First-principles data

We ran r2SCAN on an In-for-Sn substitution in SnGe₁₁ [R3] (1/4 substitution) and found that its mean density of states in a window of roughly ±0.4 eV centred on EF is 0.095 states/eV per atom. We ran HSE06 on a neutral Ti-on-Ru antisite in Ti₃Ru₂Cu [P4/mmm] (24-atom host supercell) and found that its mean density of states in a window of roughly ±0.4 eV centred on EF is 0.691 states/eV per atom.